Computed values

Si2O7B2 (P-3) by hybrid DFT (HSE06) → calculated VBM–CBM gap 7.73 eV
Sr4HgSn2 (R-3m) by DFT-PBE → enthalpy of formation -0.63 eV per atom